compound & case & method & remark & bond strength (BDE, 0 K) [eV] \\
\hline
vapor-phase elimination of atomic F from LaF3 to give LaF2 & - & CCSD(T)//ωB97X-D3(BJ) & not checked against measurements & 6.66 \\
the gas-phase dissociation Si(SiH3)Cl3 → Si(SiH3)Cl2 + Cl & - & r2SCAN-D4//ωB97X-D3(BJ) & not checked against measurements & 4.49 \\
vapor-phase elimination of atomic F from TaF3 to give TaF2 & - & B2GP-PLYP-D3(BJ)//ωB97X-D3(BJ) & not checked against measurements; a ground state's spin is unsure & 6.61 \\
the gas-phase dissociation SiClI3 → SiI3 + Cl & - & r2SCAN-D4//ωB97X-D3(BJ) & not checked against measurements & 4.14 \\
gas-phase dissociation MoCp(allyl) → Mo(allyl) + Cp & - & B2GP-PLYP-D3(BJ)//ωB97X-D3(BJ) & not checked against measurements; a ground state's spin is unsure & 4.39 \\
gas-phase dissociation GeMeBr3 → GeBr3 + CH3 & - & B2GP-PLYP-D3(BJ)//ωB97X-D3(BJ) & not checked against measurements & 3.15 \\
the gas-phase dissociation ScCl3(CO) → ScCl3 + CO & - & CCSD(T)//ωB97X-D3(BJ) & not checked against measurements & 0.73 \\
gas-phase dissociation Cu(thd) → Cu + thd & thd: 2,2,6,6-tetramethyl-3,5-heptanedionato & ωB97M-V//ωB97X-D3(BJ) & not checked against measurements & 3.46 \\
vapor-phase elimination of atomic H from SiH2Br2 to give SiHBr2 & - & r2SCAN-D4//ωB97X-D3(BJ) & not checked against measurements & 3.58 \\
the gas-phase dissociation Sn(OAc) → Sn + OAc & - & r2SCAN-D4//ωB97X-D3(BJ) & not checked against measurements; an atom's spin-orbit lowering may be too small & 3.84 \\
vapor-phase elimination of atomic F from BrF2 to give BrF & - & ωB97M-V//ωB97X-D3(BJ) & not checked against measurements & 1.27 \\
vapor-phase elimination of atomic Cl from HfCl3(NC4H8) to give HfCl2(NC4H8) & ligand: pyrrolidino & PBE0-D3(BJ)//ωB97X-D3(BJ) & not checked against measurements & 5.26 \\
reaction NbO(OH)(g) → NbO(g) + OH(g) & - & ωB97M-V//ωB97X-D3(BJ) & not checked against measurements & 4.70 \\
the gas-phase dissociation InH2(OSiMe3) → InH2 + OSiMe3 & - & ωB97M-V//ωB97X-D3(BJ) & not checked against measurements & 4.11 \\
gas-phase dissociation tBuOH → CH3C(CH2)(CH3)OH + H & parent molecule: tert-butanol & r2SCAN-D4//ωB97X-D3(BJ) & not checked against measurements & 4.12 \\
the gas-phase dissociation RuHCl → RuH + Cl & - & B2GP-PLYP-D3(BJ)//ωB97X-D3(BJ) & not checked against measurements; a ground state's spin is unsure & 3.44 \\